Calculated properties

1. gas-phase dissociative electron attachment e⁻ + EtNH2 → NHEt + H⁻, parent molecule: ethylamine: ωB97M-V//ωB97X-D3(BJ) (remark: not checked against measurements) thermochemical threshold Eth(0 K) 3.42 eV
2. gas-phase reaction TaF3(OH)2 → TaF2(OH)2 + F: a collision-limit estimate on ωB97M(2)//PBE0-D3(BJ) (remark: not checked against measurements) maximum possible log10 k∞ at 200 °C, k∞ in s⁻¹ -47.3, maximum possible log10 k∞ at 300 °C, k∞ in s⁻¹ -36.0, maximum possible log10 k∞ at 400 °C, k∞ in s⁻¹ -28.1